Within AMSET (on r²SCAN's bands), Na2GeS3 (space group P21/c) is found to have a μn in the cell of 7.2 cm²/(V s) and a hole drift mobility in the PV cell of 7.4 cm²/(V s).

Within AMSET (on r²SCAN's bands), LiIn2AsS2 (space group I-4m2) is found to have a μn in the cell of 353.6 cm²/(V s) and a hole drift mobility in the PV cell of 40.0 cm²/(V s).

Cu2InGaS4 (space group I-42m) was studied in AMSET (on r²SCAN's bands), where its μn in the cell equals 605.7 cm²/(V s) and its hole drift mobility in the PV cell equals 46.2 cm²/(V s).

Rb2S3 (space group Cmc21) was studied in AMSET (on r²SCAN's bands), where its μn in the cell equals 10.8 cm²/(V s) and its hole drift mobility in the PV cell equals 0.6 cm²/(V s).

Cu3PSe3S (space group Cm) was studied in AMSET (on r²SCAN's bands), where its μn in the cell equals 463.5 cm²/(V s) and its hole drift mobility in the PV cell equals 143.5 cm²/(V s).

Within AMSET (on r²SCAN's bands), GaTeCl (space group Pnnm) is found to have a μn in the cell of 21.4 cm²/(V s) and a hole drift mobility in the PV cell of 25.4 cm²/(V s).

Within AMSET (on r²SCAN's bands), Sr2Sn (space group Pnma) is found to have a μn in the cell of 144.2 cm²/(V s) and a hole drift mobility in the PV cell of 40.4 cm²/(V s).

Within AMSET (on r²SCAN's bands), CdAlAsSe (space group Pmn21) (light: lamp, lifetime: 1, gap: HSE06, bands: semilocal) is found to have a μn in the cell of 563.2 cm²/(V s) and a hole drift mobility in the PV cell of 74.0 cm²/(V s).

Within AMSET (on r²SCAN's bands), Ca8As5Br (space group I-4) (light: lamp, lifetime: 1, gap: HSE06, bands: semilocal, shift: -0.47) (remark: with an input set by hand) is found to have a μn in the cell of 10.2 cm²/(V s) and a hole drift mobility in the PV cell of 29.5 cm²/(V s).

Within AMSET (on r²SCAN's bands), In4GeS4 (space group Pa-3) is found to have a μn in the cell of 368.2 cm²/(V s) and a hole drift mobility in the PV cell of 21.9 cm²/(V s).

Ag2CdGeTe4 (space group I-4) was studied in AMSET (on r²SCAN's bands), where its μn in the cell equals 5695.7 cm²/(V s) and its hole drift mobility in the PV cell equals 119.4 cm²/(V s).

w-BN (space group P63mc) was studied in AMSET (on r²SCAN's bands), where its μn in the cell equals 2523.3 cm²/(V s) and its hole drift mobility in the PV cell equals 698.1 cm²/(V s).

terbium sesquiselenide (Tb2Se3) (space group Pnma) was studied in AMSET (on r²SCAN's bands), where its μn in the cell equals 61.0 cm²/(V s) and its hole drift mobility in the PV cell equals 29.4 cm²/(V s).

Ag2BeSnTe4 (space group I-4) was studied in AMSET (on r²SCAN's bands), where its μn in the cell equals 335.6 cm²/(V s) and its hole drift mobility in the PV cell equals 138.8 cm²/(V s).

KCu2NbS4 (space group Ama2) was studied in AMSET (on r²SCAN's bands), where its μn in the cell equals 1.9 cm²/(V s) and its hole drift mobility in the PV cell equals 3.5 cm²/(V s).

Within AMSET (on r²SCAN's bands), Zn2SiTe4 (space group I-42m) is found to have a μn in the cell of 67.2 cm²/(V s) and a hole drift mobility in the PV cell of 52.4 cm²/(V s).

LiSi2N3 (space group Cmc21) was studied in AMSET (on r²SCAN's bands), where its μn in the cell equals 157.0 cm²/(V s) and its hole drift mobility in the PV cell equals 32.3 cm²/(V s).

Within AMSET (on r²SCAN's bands), BiSiTe3 (space group P-31m) is found to have a μn in the cell of 356.1 cm²/(V s) and a hole drift mobility in the PV cell of 74.4 cm²/(V s).

Within a device simulation on DFT inputs, SbAsSe3 (space group P21/c) (light: 638, lifetime: 1, gap: HSE06, bands: semilocal, electron mobility: 45, hole mobility: 70, shift: -0.06) (remark: with an input set by hand) is found to have a μn in the cell of 45.0 cm²/(V s) and a hole drift mobility in the PV cell of 70.0 cm²/(V s).

Within AMSET (on r²SCAN's bands), ordered In0.75Al0.25Sb (space group P-43m) is found to have a μn in the cell of 11601 cm²/(V s) and a hole drift mobility in the PV cell of 282.1 cm²/(V s).

YAlSe3 (space group Pm) was studied in AMSET (on r²SCAN's bands), where its μn in the cell equals 16.2 cm²/(V s) and its hole drift mobility in the PV cell equals 5.9 cm²/(V s).